DFT results

According to LAK on r2SCAN geometries, an In atom (bonded to 6 O at 2.09 to 2.47 Å) in InGaZnO4 (amorphous) (quenched sample no. 5, free of defects) (remark: such values missed their lab check, which had only other elements; a learned potential made the glass) has a ¹¹⁵In nuclear quadrupole coupling constant (C_Q) of 133 MHz.